Calculated properties

According to HISS, O on C's site with added H near the interface of nitrided SiO2 on the polar faces of 4H-SiC (4H-SiC (0001) Si-face/SiO2 after nitridation, interface 1, 6.8 Å into the 4H-SiC) (remark: one site in one model; not checked against measurements) has an energy released on binding a free H atom, with the defect in charge state +2 both before and after of -0.80 eV.
At the G0W0@ωB97X-D3(BJ)//ωB97X-D3(BJ) level, gaseous CuCp(C2Me2) (name: (2-butyne)(cyclopentadienyl)copper) (remark: not checked against measurements) shows a binding energy of occupied level 19 counted down from the HOMO, degenerate levels counted once of 22.5 eV, a binding energy of occupied level 20 counted down from the HOMO, degenerate levels counted once of 24.2 eV, a binding energy of occupied level 21 counted down from the HOMO, degenerate levels counted once of 25.5 eV and a binding energy of occupied level 22 counted down from the HOMO, degenerate levels counted once of 26.1 eV.
At the r2SCAN meta-GGA level, a regular Si atom (as a self-trapping site) near the interface of La-doped HfO2/SiO2 on Si(001) (0.3 Å into the amorphous HfO2 from interface 3, the second interface of SiO2 with HfO2, at a site bonded to 5 O, Fermi level at the VBM of Si) (remark: one site in one model; a lower state of another sort isn't counted; not checked against measurements) shows an E_f(q = 0) relative to the neutral as-built site of 0.00 eV.
At the r2SCAN meta-GGA level, a Si vacancy near the interface of nitrided SiO2 on Si0.75Ge0.25(110) strained to Si (at a depth of 2.7 Å in the Si0.75Ge0.25 from interface 1, with 2 Ge + 2 Si as nearest neighbors) (remark: one site in one model; a nearby site is lower; a lower state of another sort isn't counted; the defect moves or rebonds away from this site; includes a wider rearrangement of the stack; its rebonding leaves an atom further out short of a bond; the same calculation in HSE06 missed its lab check) shows a U_eff (q = -1) of 0.28 eV.